| compound | space group | theory | result |
|---|---|---|---|
| TaNa5O5 | C2/c, No. 15 | DFT (r2SCAN) | O a-axis RMS displacement at 298 K 0.092 Å; rms displacement of O along the b axis at 298 K 0.113 Å; u_rms,∥c(O, 298 K) 0.095 Å |
| C12H6MnN2O4 | C2/c, No. 15 | r²SCAN+rVV10 | phonon contribution to the Helmholtz free energy (T = 50 K) 181 meV per atom; phonon contribution to the Helmholtz free energy (T = 100 K) 180 meV per atom; phonon contribution to the Helmholtz free energy (T = 200 K) 174 meV per atom; phonon contribution to the Helmholtz free energy (T = 298 K) 165 meV per atom; phonon contribution to the Helmholtz free energy (T = 600 K) 116 meV per atom; phonon contribution to the Helmholtz free energy (T = 1000 K) 11 meV per atom |